DFT results

* Ru-Co-Ni compound Ru₃Co₂Ni in P3m1: MACE-MPA-0 (machine-learned potential) elastic constant C44 96.40 GPa, Poisson's ratio (Hill average) 0.278, longitudinal speed of sound in a polycrystal 6.160 km/s, transverse speed of sound in a polycrystal 3.415 km/s, elastic Debye temperature 486.0 K
* YRuSb₂ (yttrium ruthenium antimonide) in P4/nmm: PET-MAD-S 1.6 (machine-learned potential) elastic constant C44 36.06 GPa, Poisson's ratio (Hill average) 0.288, longitudinal speed of sound in a polycrystal 4.226 km/s, transverse speed of sound in a polycrystal 2.305 km/s, elastic Debye temperature 269.3 K
* chalcopyrite ZnSnAs₂: MACE-MPA-0 (machine-learned potential) elastic constant C44 33.55 GPa, Poisson's ratio (Hill average) 0.317, longitudinal speed of sound in a polycrystal 4.189 km/s, transverse speed of sound in a polycrystal 2.168 km/s, elastic Debye temperature 243.2 K; vs expt.: transverse speed of sound = 2.49 km/s, Debye temperature = 271 K (chalcopyrite, calorimetric, 0 K value, low-temperature specific heat)
* HfTa3C2As2 in P3m1: PET-OMat-S (machine-learned potential) elastic constant C44 164.7 GPa, Poisson's ratio (Hill average) 0.234, longitudinal speed of sound in a polycrystal 5.458 km/s, transverse speed of sound in a polycrystal 3.216 km/s, elastic Debye temperature 432.9 K
* Y₃MnAl₃Ge₂ (yttrium manganese aluminum germanide) in P6̄2m: SevenNet-0 (machine-learned potential) elastic constant C44 36.15 GPa, Poisson's ratio (Hill average) 0.337, longitudinal speed of sound in a polycrystal 4.739 km/s, transverse speed of sound in a polycrystal 2.353 km/s, elastic Debye temperature 290.6 K
* MnNiSe₃ (manganese nickel selenide) in R3̄: PET-OMat-S (machine-learned potential) elastic constant C44 33.84 GPa, Poisson's ratio (Hill average) 0.308, longitudinal speed of sound in a polycrystal 4.226 km/s, transverse speed of sound in a polycrystal 2.225 km/s, elastic Debye temperature 281.2 K
* K₃InF₄ (potassium indium fluoride) in R3m: PET-MAD-S 1.6+D3(BJ) (machine-learned potential) elastic constant C44 10.55 GPa, highest zone-centre vibration of the computed cell 268.2 cm⁻¹, Poisson's ratio (Hill average) 0.426, longitudinal speed of sound in a polycrystal 3.321 km/s, transverse speed of sound in a polycrystal 1.192 km/s, elastic Debye temperature 150.2 K
* W-Rh-Cu compound WRh₂Cu in I4/mmm: PET-OMAD-S (machine-learned potential) elastic constant C44 124.3 GPa, Poisson's ratio (Hill average) 0.321, longitudinal speed of sound in a polycrystal 5.415 km/s, transverse speed of sound in a polycrystal 2.779 km/s, elastic Debye temperature 389.7 K
* Ta₂MoO₆ (tantalum molybdenum oxide) in P4₂/mnm: PBEsol elastic constant C44 108.6 GPa, Poisson's ratio (Hill average) 0.309
* Co-Au-Sn compound CoAuSn₂ in P3̄m1: PET-OMat-S (machine-learned potential) elastic constant C44 47.57 GPa, Poisson's ratio (Hill average) 0.325
* Sc-Fe-Ga compound Sc₃Fe₈Ga in R3m: PET-OMat-S (machine-learned potential) elastic constant C44 59.61 GPa, Poisson's ratio (Hill average) 0.187
* Ni-Cu compound NiCu₈ in I4/mmm: PET-OMat-S (machine-learned potential) elastic constant C44 83.47 GPa, Poisson's ratio (Hill average) 0.339, longitudinal speed of sound in a polycrystal 4.984 km/s, transverse speed of sound in a polycrystal 2.460 km/s, elastic Debye temperature 362.8 K
* Zn-In compound Zn₂In₃ in P4/mbm: PET-OMat-S (machine-learned potential) elastic constant C44 0.36 GPa, Poisson's ratio (Hill average) 0.473
* Rh-Al compound Rh₃Al₄ in R3̄m: MACE-MPA-0 (machine-learned potential) elastic constant C44 72.11 GPa, Poisson's ratio (Hill average) 0.279, longitudinal speed of sound in a polycrystal 6.383 km/s, transverse speed of sound in a polycrystal 3.536 km/s, elastic Debye temperature 475.8 K
* α-WO₃ in P4/nmm: r²SCAN elastic constant C44 62.08 GPa, Poisson's ratio (Hill average) 0.262, longitudinal speed of sound in a polycrystal 6.714 km/s, transverse speed of sound in a polycrystal 3.813 km/s, elastic Debye temperature 523.5 K; vs expt.: WO3 (phase not stated): Debye temperature = 380 K (1 to 55 K, calorimetric, heat capacity)
* Nb-Sn compound Nb₂Sn in I4/mmm: MACE-MPA-0 (machine-learned potential) elastic constant C44 78.41 GPa, Poisson's ratio (Hill average) 0.305, longitudinal speed of sound in a polycrystal 5.485 km/s, transverse speed of sound in a polycrystal 2.905 km/s, elastic Debye temperature 359.7 K
* HfZrO (hafnium zirconium oxide) in P3m1: MACE-MPA-0 (machine-learned potential) elastic constant C44 77.68 GPa, Poisson's ratio (Hill average) 0.323, longitudinal speed of sound in a polycrystal 5.214 km/s, transverse speed of sound in a polycrystal 2.667 km/s, elastic Debye temperature 354.6 K
* Ag2CdGeTe4 in I-4: PET-OMat-S (machine-learned potential) elastic constant C44 18.66 GPa, Poisson's ratio (Hill average) 0.342, longitudinal speed of sound in a polycrystal 3.120 km/s, transverse speed of sound in a polycrystal 1.528 km/s, elastic Debye temperature 158.9 K
* TiMo₃N₄ (titanium molybdenum nitride) in P3m1: SevenNet-l3i5 (machine-learned potential) elastic constant C44 67.99 GPa, Poisson's ratio (Hill average) 0.352
* Y₂CuAs₂ (yttrium copper arsenide) in P6₃/mmc: PET-MAD-S 1.6 (machine-learned potential) elastic constant C44 57.11 GPa, Poisson's ratio (Hill average) 0.249, longitudinal speed of sound in a polycrystal 4.907 km/s, transverse speed of sound in a polycrystal 2.836 km/s, elastic Debye temperature 339.2 K
* Ti-Mo-Cu compound Ti₃MoCu₂ in P4/mmm: EAM (force field) (remark: doubtful: it relaxed to a cell whose proportions differ from the given one's by over 8%) elastic constant C44 82.93 GPa, Poisson's ratio (Hill average) 0.318, longitudinal speed of sound in a polycrystal 5.477 km/s, transverse speed of sound in a polycrystal 2.830 km/s, elastic Debye temperature 379.0 K
* Nb-Fe compound Nb₂Fe in I4/mmm: PET-OMat-S (machine-learned potential) elastic constant C44 53.47 GPa, Poisson's ratio (Hill average) 0.390, longitudinal speed of sound in a polycrystal 5.341 km/s, transverse speed of sound in a polycrystal 2.272 km/s, elastic Debye temperature 303.8 K
* Co-Ni-Al compound Co₄NiAl₅ in P4/mmm: MACE-MPA-0 (machine-learned potential) elastic constant C44 132.7 GPa, Poisson's ratio (Hill average) 0.261, longitudinal speed of sound in a polycrystal 7.288 km/s, transverse speed of sound in a polycrystal 4.144 km/s, elastic Debye temperature 604.8 K
* Pd-Ni-In-Bi compound PdNiIn₂Bi in P3m1: MACE-MPA-0 (machine-learned potential) elastic constant C44 27.24 GPa, Poisson's ratio (Hill average) 0.353, longitudinal speed of sound in a polycrystal 3.356 km/s, transverse speed of sound in a polycrystal 1.600 km/s, elastic Debye temperature 194.2 K
* K3AgF4 in P63/mmc: PET-MAD-S 1.6 (machine-learned potential) elastic constant C44 20.69 GPa, highest zone-centre vibration of the computed cell 298.2 cm⁻¹, Poisson's ratio (Hill average) 0.311, longitudinal speed of sound in a polycrystal 4.249 km/s, transverse speed of sound in a polycrystal 2.225 km/s, elastic Debye temperature 285.0 K
* Be₂SnSiAs₄ in I4̄: PET-MAD-S 1.6 (machine-learned potential) elastic constant C44 61.48 GPa, Poisson's ratio (Hill average) 0.216, longitudinal speed of sound in a polycrystal 5.372 km/s, transverse speed of sound in a polycrystal 3.232 km/s, elastic Debye temperature 388.4 K
* Hg₅Se₂Te₃ in I4̄m2: Stillinger-Weber (force field) elastic constant C44 19.25 GPa, Poisson's ratio (Hill average) 0.345, longitudinal speed of sound in a polycrystal 2.857 km/s, transverse speed of sound in a polycrystal 1.389 km/s, elastic Debye temperature 147.3 K
* Ba₂IrGaN (barium iridium gallium nitride) in P4/mmm: PET-OMat-S (machine-learned potential) elastic constant C44 21.72 GPa, Poisson's ratio (Hill average) 0.326
* tetragonal SnTiO3 in P4mm: r²SCAN elastic constant C44 24.98 GPa, Poisson's ratio (Hill average) 0.283, longitudinal speed of sound in a polycrystal 4.892 km/s, transverse speed of sound in a polycrystal 2.690 km/s, elastic Debye temperature 377.6 K
* Y-Zr-Co compound YZrCo₂ in P4/mmm: PET-OMat-S (machine-learned potential) elastic constant C44 36.55 GPa, Poisson's ratio (Hill average) 0.311, longitudinal speed of sound in a polycrystal 4.843 km/s, transverse speed of sound in a polycrystal 2.535 km/s, elastic Debye temperature 324.9 K
* Y₄SiAs₂Se in I4̄m2: MACE-MPA-0 (machine-learned potential) elastic constant C44 35.68 GPa, Poisson's ratio (Hill average) 0.231, longitudinal speed of sound in a polycrystal 5.117 km/s, transverse speed of sound in a polycrystal 3.028 km/s, elastic Debye temperature 341.9 K
* Cs₂PbF₂Cl₂ in I4/mmm: PET-MAD-S 1.6 (machine-learned potential) elastic constant C44 5.92 GPa, Poisson's ratio (Hill average) 0.291, longitudinal speed of sound in a polycrystal 2.947 km/s, transverse speed of sound in a polycrystal 1.601 km/s, elastic Debye temperature 171.8 K